Compound; Symmetry; Case; Method; Remark; Result
gaseous Ni(acac)Cl; -; acac: acetylacetonate; r²SCAN-D4//ωB97X-D3(BJ); the singlet is spin-contaminated, so the true gap may be twice this; energy of the singlet relative to the triplet 34.6 kJ/mol
gaseous TiF4(NH3); -; name: amminetetrafluorotitanium; ωB97M-V//ωB97X-D3(BJ); -; "N 2p share of the orbital emptied by vertical ionization 55 %; F 2p share of the orbital emptied by vertical ionization 36 %; N 2s share of the orbital emptied by vertical ionization 5 %; root-mean-square radius of the orbital emptied by vertical ionization 1.8 Å"
gas-phase ion-pair formation e⁻ + GeF(dmamp) → GeF⁻ + dmamp⁺ (rearranged) + e⁻; -; dmamp: 1-dimethylamino-2-methyl-2-propoxo; ωB97M-V//ωB97X-D3(BJ); not checked against measurements; thermochemical threshold energy at 0 K 8.47 eV
Ga2Ca; #194; structure optimized with r2SCAN; HSE06; -; mean Fermi velocity 6.77 ×10⁵ m/s
osmium; #194; O at an interstitial site (O_i), most stable position, O coordination: 4 Os; r2SCAN; -; "shortest O-Os distance 1.90 Å; distance of O from the nearest ideal Os site 1.51 Å"
regular In-O bond near the a-HfO2/a-In3GaZn2O8 interface; -; 2.3 Å into the amorphous In3GaZn2O8 from interface 1, total charge 0, reaction: among the atoms of In-O + HF, a step that breaks O-H and forms O-H; r²SCAN+rVV10 + transition-state theory with a kT/h prefactor; "one path at one site in one model; a more direct path may be much lower; not checked against measurements"; "log10 of the zero-point-corrected forward rate per second (at 125 °C) -5.6; log10 of the zero-point-corrected forward rate per second (at 400 °C) 2.2; log10 of the zero-point-corrected reverse rate per second (at 125 °C) -0.4; log10 of the zero-point-corrected reverse rate per second (at 400 °C) 5.3"
a-Al2O3 surface terminated by OH (7.2 nm⁻²), with Ru(PhEt)(Et-chd) anchored through Ru to the O of a surface O-H group whose H has moved to the Et-chd ligand; -; reaction Ru(PhEt)(Et-chd·H)* + H2 → Ru(Et-chd·H)(H2)* + PhEt (with further changes of bonds), supercell area 1.11 nm², p_gas = 10 Pa; transition-state theory on r²SCAN+rVV10; "not checked against measurements; a higher saddle may lie on the way; a lower path may exist; one patch of a glass that a learned potential made; other bonds change too; the slab has a lower form"; "log10 of the net rate per site in s⁻¹, ignoring competing reactions (150 °C) 1.2; log10 of the net rate per site in s⁻¹, ignoring competing reactions (250 °C) 1.7; log10 of the net rate per site in s⁻¹, ignoring competing reactions (350 °C) 2.0; log10 of the net rate per site in s⁻¹, ignoring competing reactions (450 °C) 2.3"
hydroxylated m-ZrO2(-111) with 4.5 × 10¹⁴ bridging OH/cm²; -; reaction O-H* + MoO2Cl2 → O-MoOCl2(OH)*, 1.33 nm² supercell; optB88-vdW//r²SCAN+rVV10; r2SCAN+rVV10 missed its lab check on barriers; transition-state energy (relative to the separated reactants) -1.22 eV
cobalt monoaluminide; #221; freestanding 3.99-nm-thick (110)-oriented thin film, 20 monolayers, 300 K, transport along [001], projected onto atomic spheres; PBEsol; -; share of the ballistic conductance carried by surface states (over 75% of their weight within 5 Å of the surface) 16 %
trivalent silicon defect bonded to three oxygen atoms near the SiO2/Si(001) interface in model 2; -; 2.6 Å into the amorphous SiO2 from interface 1, total charge 0, reaction: among the atoms of Si• + HCl, a step that breaks H-Cl and Si-H and forms Si-H and Si-Cl; HSE06 + transition-state theory with a kT/h prefactor; "one path at one site in one model; a more direct path may be much lower; the dangling bond's spin starts on another atom; not checked against measurements"; "log10 of the zero-point-corrected forward rate per second (at 125 °C) -2.5; log10 of the zero-point-corrected forward rate per second (at 400 °C) 4.0; log10 of the zero-point-corrected reverse rate per second (at 125 °C) 1.2; log10 of the zero-point-corrected reverse rate per second (at 400 °C) 6.2"
fluorinated ZnO(10-10) in the wurtzite structure, 11.9×10¹⁴ F/cm²; -; ligand transfer F* + Sn(acac)2 → acac* + SnF(acac), which hands acac to a top Zn atom (originally bonded to 4 F and 1 O), 1.34 nm² surface cell; HSE06-D3(BJ)//r²SCAN+rVV10; "not checked against measurements; the product has a lower form; the surface is metastable, as it has a lower form"; "reaction energy (from the separated reactants to the separated products) -0.32 eV; desorption energy of the gaseous product 1.78 eV"
Cu2 cluster on H-terminated Si(110) (one H per top Si atom); -; most favorable lying-down configuration; r²SCAN+rVV10; -; "shortest Cu-Cu distance within the cluster 2.22 Å; shortest distance to a surface H atom 1.62 Å; net Bader charge on the cluster 0.00 e; net Hirshfeld spin moment on the cluster 0.0 μB; adhesion energy against the free cluster frozen in this shape (positive if bound) 1.85 eV"
oxygen vacancy in amorphous In–Zn–O (In:Zn = 1:1); -; simulation cell of 162 atoms, sample ID 4; r2SCAN; "a learned potential made the glass; not checked against measurements"; "mean energy over all O sites, relative to the most stable form found (charge +2, each only locally relaxed) 1.44 eV; standard deviation of the energy over all O sites (charge +2, each only locally relaxed) 0.62 eV"
amorphous Ga-Zn-O with Ga:Zn = 1:5; -; "Zn atom (bonded to 4 O; 3.47 Å from the defect) (the lower in coupling of 2 such) at an O vacancy (charge +2; the missing O was bonded to 4 Zn; nearest metals Zn at 2.1 Å, Zn at 2.3 Å, Zn at 2.3 Å, Zn at 2.4 Å and Zn at 2.9 Å)"; LAK on r²SCAN geometries; "such values missed their lab check; a learned potential made the glass"; quadrupole coupling C_Q of ⁶⁷Zn -17.9 MHz
clean NiSi(010) surface (indexed in Pnma with b as the shortest axis); -; "surface Si atom (bonded to 2 Ni and Si, and to 2 O of the adsorbate; 0.3 Å above the adsorbate-free surface's top heavy atom) beside reacted O3 (split into O (on Si) and 2 × O (on Ni and Si)), surface concentration Γ = 0.89 nm⁻²"; PBEsol ΔSCF on r²SCAN+rVV10 geometries; "its lab check passed, but had no case like this; the thin slab distorts; the surface is metastable, as it has a lower form; other products may be lower"; "core-level Si 2p3/2 binding energy (from the Fermi level, calibrated to one measured line) 100.74 eV; core-level Si 2p3/2 binding-energy shift (relative to the substrate's own line) 0.98 eV"
a-Si3N4 with 4.3 NH2/nm² and 4.3 NH/nm²; -; "reaction N-H* + HfCpCl3 → N-Hf(C5H5)Cl2* + HCl (HfCpCl3 = trichloro(cyclopentadienyl)hafnium) at a full inhibitor layer of acetylacetone (enol) (bound by Hacac + NH2* → C5H7O2* + NH3; 3.4 per nm²), less one molecule per cell,, 1.16 nm² supercell"; HSE06-D3(BJ)//r²SCAN+rVV10; "not checked against measurements; from a constrained structure, not a true saddle; its edge-sharing tetrahedra may be unusually reactive; one patch of a glass that a learned potential made; the slab has a lower form"; "transition-state energy (relative to the separated reactants) 1.19 eV; activation barrier (from the adsorbed state) 2.17 eV; shift of the transition-state energy by the inhibitor (inhibited less uninhibited surface, each at its best site) 2.07 eV"